compound & space group & case & method & result \\
\hline
Al$_2$NP & R3m, rhombohedral & uniaxial ε_[1$\bar{1}$00] = +1.6%, ε$_⊥$ = 0 & r2SCAN+D3(BJ)-ATM & lowest zone-center optical phonon frequency (negative if imaginary) 161.9 1/cm \\
GeSi$_2$ & P$\bar{3}$m1, trigonal & uniaxial ε_[1$\bar{1}$00] = +2.4%, ε$_⊥$ = 0 & Tersoff (force field) & lowest zone-center optical phonon frequency (negative if imaginary) 109.8 1/cm \\
ordered Mg$_{0.75}$Cd$_{0.25}$O & Pm$\bar{3}$m, cubic & +1% equibiaxial strain in (001) & PBEsol & lowest zone-center optical phonon frequency (negative if imaginary) 135.2 1/cm; average electronic part of the relative permittivity 3.981; n$_∞$ (orientational average) 1.995; Δn (n$_e$ − n$_o$) -0.007 \\
ordered Si$_{0.5}$Ge$_{0.5}$O$_2$ & Cmmm, orthorhombic & lattice parameters set to TiGeO$_4$ values & PBE & lowest zone-center optical phonon frequency (negative if imaginary) 89.15 1/cm \\
calcite-type aluminum orthoborate & - & +1.5% equibiaxial strain in (0001) & PBEsol & lowest zone-center optical phonon frequency (negative if imaginary) 311.9 1/cm; average electronic part of the relative permittivity 3.274; n$_∞$ (orientational average) 1.809; Δn (n$_e$ − n$_o$) -0.095 \\
Ag$_2$CdLi & Fm$\bar{3}$m, cubic & - & MACE-MPA-0 (machine-learned potential) & lowest zone-center optical phonon frequency (negative if imaginary) 82.30 1/cm \\
Co$_3$Fe$_3$Mn$_2$ & Pmm2, orthorhombic & - & MEAM (force field) & lowest zone-center optical phonon frequency (negative if imaginary) 89.56 1/cm \\
rhombohedral barium titanate & - & (0001) in-plane biaxial strain of +2.4%, no out-of-plane cell relaxation & PET-OMat-S+D3(BJ) (machine-learned potential) & lowest zone-center optical phonon frequency (negative if imaginary) 139.9 1/cm \\
LuRbSe$_2$ & R$\bar{3}$m, rhombohedral & - & SevenNet-0 (machine-learned potential) & lowest zone-center optical phonon frequency (negative if imaginary) 58.67 1/cm \\
CdI2-type hafnium diselenide & - & (0001) in-plane biaxial strain of -3%, no out-of-plane cell relaxation & PET-MAD-S 1.6+D3(BJ) (machine-learned potential) & lowest zone-center optical phonon frequency (negative if imaginary) 114.0 1/cm \\
O$_3$ScY & Cm, monoclinic & - & PBEsol & lowest zone-center optical phonon frequency (negative if imaginary) 56.74 1/cm; average electronic part of the relative permittivity 4.435; n$_∞$ (orientational average) 2.106 \\
In2CS & R3m & - & SevenNet-l3i5+D3(BJ) (machine-learned potential) & lowest zone-center optical phonon frequency (negative if imaginary) 72.94 1/cm \\
CuPt-ordered InAlP2 & R3m & - & PET-OMat-S (machine-learned potential) & lowest zone-center optical phonon frequency (negative if imaginary) 72.80 1/cm \\
ordered Sc$_{0.5}$In$_{0.5}$N & P4/mmm, tetragonal & +0.5% axial strain in the [110] direction & LDA & lowest zone-center optical phonon frequency (negative if imaginary) 146.1 1/cm \\
ordered Mg$_{0.75}$Zn$_{0.25}$O & Cmmm, orthorhombic & -3% equibiaxial strain in (001) & MACE-MPA-0 (machine-learned potential) & lowest zone-center optical phonon frequency (negative if imaginary) 152.1 1/cm \\
AuScZn2 & Fm-3m & - & PET-MAD-S 1.6 (machine-learned potential) & lowest zone-center optical phonon frequency (negative if imaginary) 113.9 1/cm \\
2H-germanium & - & -0.75% equibiaxial strain in (0001) & PBEsol & lowest zone-center optical phonon frequency (negative if imaginary) 47.74 1/cm \\
AgCrTe$_2$ & R3m, rhombohedral & - & SevenNet-l3i5 (machine-learned potential) & lowest zone-center optical phonon frequency (negative if imaginary) 55.61 1/cm \\
HfPt$_3$Te$_8$ & C2/m, monoclinic & - & PBE+D3(BJ) & lowest zone-center optical phonon frequency (negative if imaginary) -49.75 1/cm \\
ordered CdS$_{0.5}$Se$_{0.5}$ & P$\bar{4}$m2, tetragonal & - & LDA & lowest zone-center optical phonon frequency (negative if imaginary) 47.13 1/cm \\
SrFCl & P63/mmc & on the lattice of SrFBr & revPBE & lowest zone-center optical phonon frequency (negative if imaginary) -48.76 1/cm \\
ordered Na$_{0.75}$Li$_{0.25}$I & P$\bar{4}$3m, cubic & - & PET-OMAD-S (machine-learned potential) & lowest zone-center optical phonon frequency (negative if imaginary) 21.23 1/cm \\
germanium dioxide & R32, rhombohedral & - & PET-OMAD-S (machine-learned potential) & lowest zone-center optical phonon frequency (negative if imaginary) -62.93 1/cm \\
wurtzite cadmium telluride & - & +1% axial strain in the [1$\bar{1}$00] direction & PBE & lowest zone-center optical phonon frequency (negative if imaginary) 27.24 1/cm \\
alpha-tin monoxide & P4/nmm, tetragonal & (001) in-plane biaxial strain of +2%, no out-of-plane cell relaxation & rVV10 & lowest zone-center optical phonon frequency (negative if imaginary) 101.9 1/cm \\
GaO$_8$Sc$_3$Zn$_2$ & R$\bar{3}$m, rhombohedral & - & MACE-MPA-0 (machine-learned potential) & lowest zone-center optical phonon frequency (negative if imaginary) 100.5 1/cm \\
ordered InP$_{0.25}$As$_{0.75}$ & Pmm2, orthorhombic & (001) in-plane biaxial strain of +3.6%, no out-of-plane cell relaxation & PBE & lowest zone-center optical phonon frequency (negative if imaginary) 52.28 1/cm \\
AlBN2 & R3m & +2% biaxial strain in the (0001) plane & PET-OMat-S (machine-learned potential) & lowest zone-center optical phonon frequency (negative if imaginary) 306.9 1/cm \\
Al$_3$BGa$_5$N$_{12}$Sc$_3$ & P31m, trigonal & (10$\bar{1}$0) in-plane biaxial strain of -3%, no out-of-plane cell relaxation & PBEsol & lowest zone-center optical phonon frequency (negative if imaginary) 73.06 1/cm \\
wurtzite gallium arsenide & P6$_3$mc, hexagonal & uniaxial ε_[11$\bar{2}$0] = -2.25%, ε$_⊥$ = 0 & PET-MAD-S 1.6 (machine-learned potential) & lowest zone-center optical phonon frequency (negative if imaginary) 64.00 1/cm \\
N$_2$NbRu & P4/mmm, tetragonal & - & SevenNet-l3i5 (machine-learned potential) & lowest zone-center optical phonon frequency (negative if imaginary) -238.0 1/cm \\
Co$_2$Cu$_3$Ni & P$\bar{3}$m1, trigonal & - & EAM (force field) & lowest zone-center optical phonon frequency (negative if imaginary) 60.88 1/cm \\